Calculated properties

* SiHMe3 adsorbed on 4H-SiC(0001), with one OH on each top Si atom, coverage 1.02 × 10¹⁴ cm⁻², molecular state: r²SCAN+rVV10 (remark: an idealized termination) shortest nonbonded distance from adsorbate H to surface O 2.49 Å
* benzene adsorbed on α-quartz SiO2(0001) with 9.7 geminal silanols per nm², coverage 0.70 × 10¹⁴ cm⁻², molecular state: r²SCAN+rVV10 shortest nonbonded distance from adsorbate H to surface O 2.78 Å
* FeCp2 adsorbed on hydroxylated α-Al2O3(0001), with 15.3 bridging OH per nm², coverage 0.73 × 10¹⁴ cm⁻², molecular state: r²SCAN+rVV10 shortest nonbonded distance from adsorbate H to surface O 2.23 Å, largest change in Fe-C bond length on adsorption 0.020 Å